Within PET-MAD-S 1.6 (machine-learned potential), MgZn2O3 (P3m1, #156) (+1.5% (0001) biaxial strain) is found to have a lowest optical phonon at the zone centre (negative if imaginary) of 84.64 cm⁻¹. Within PBE+D3(BJ)+SOC, cubic SrF2 (Fm-3m) (+2% biaxial strain in the (110) plane, other dimensions held) is found to have a lowest optical phonon at the zone centre (negative if imaginary) of 197.2 cm⁻¹. GeS (R3m, #160) was studied in DFT-PBEsol, where its lowest optical phonon at the zone centre (negative if imaginary) equals 79.47 cm⁻¹. Within DFT-PBE, CaTiO3 (P4mm) (on the lattice of PbTiO3) is found to have a lowest optical phonon at the zone centre (negative if imaginary) of 104.8 cm⁻¹. ordered Sn0.5Si0.5C (P-6m2, #187) was studied in rev-vdW-DF2, where its lowest optical phonon at the zone centre (negative if imaginary) equals -187.1 cm⁻¹. Within DFT (r2SCAN), ordered In0.5Ga0.5N (R3m, #160) is found to have a lowest optical phonon at the zone centre (negative if imaginary) of 105.0 cm⁻¹. TaSi4C5 (P3m1) was studied in GFN1-xTB (tight binding), where its lowest optical phonon at the zone centre (negative if imaginary) equals 70.19 cm⁻¹. ordered PbGe0.5Si0.5 (R3m, #160) was studied in MACE-MPA-0 (machine-learned potential), where its lowest optical phonon at the zone centre (negative if imaginary) equals 21.55 cm⁻¹.